{"formula": "silicon diselenide", "sg": "No. 72", "xc": "r2SCAN+rVV10", "remark": "doubtful: it relaxed to a cell whose proportions differ from the given one's by over 8%", "theoretical smallest direct gap [eV]": 2.219}
{"formula": "Li2ZnSnSe2Te2", "sg": "C2", "xc": "B3PW91", "volume [Å³/atom]": 28}